[r²SCAN] monoclinic silver metaphosphate (AgPO₃) (P2₁/c, No. 14): G = 14.7 GPa, Young's modulus = 36.7 GPa, Poisson's ratio σ = 0.25, mass density = 4.69 g/cm^3, bulk modulus = 23.4 GPa, elastic anisotropy index Aᵁ = 1.6
[r²SCAN] Na2Cr2TiS6 (C2/m): G = 32.4 GPa, Young's modulus = 80.2 GPa, Poisson's ratio σ = 0.24, mass density = 3.05 g/cm^3, bulk modulus = 48.8 GPa, elastic anisotropy index Aᵁ = 1.1
[r²SCAN] monoclinic SrNiSi (P2₁/c, No. 14): G = 29.7 GPa, Young's modulus = 74.9 GPa, Poisson's ratio σ = 0.26, mass density = 4.52 g/cm^3, bulk modulus = 50.7 GPa, elastic anisotropy index Aᵁ = 0.57
[r²SCAN] ZnGaCr4Se8 (F-43m): G = 30.6 GPa, Young's modulus = 80.1 GPa, Poisson's ratio σ = 0.31, mass density = 5.43 g/cm^3, bulk modulus = 69.4 GPa, elastic anisotropy index Aᵁ = 0.63